{"formula": "vacant O site with 2 hydrogen atoms introduced, located close to where amorphous Al2O3 meets the (001) face of bixbyite In2O3", "case": "2.4 Å from interface 1, on the bixbyite In2O3 side", "xc": "HSE06", "remark": "one site in one model; the passivant doesn't stay bonded at the defect; a nearby site is lower; a lower state of another sort isn't counted; its depth differs with its charge; this method missed its lab check", "transition level above valence band of bixbyite In2O3 (+4/+2) [eV]": 2.08}